formula	symmetry	system	functional	strain component in the direction normal to (001) [%]
BaSrHf2O6	P4/mmm, tetragonal	+2% biaxial strain in the (001) plane	PBE	-0.887
Ti2RuAl3	I-4m2, tetragonal	+2.4% biaxial strain in the (001) plane	PBEsol	-2.624
BST50 (BaSrTi2O6)	I4mm, tetragonal	+2.4% biaxial strain in the (001) plane	r²SCAN	-2.173
BaNi2PAs	I4mm	-0.5% biaxial strain in the (001) plane	PBEsol	0.698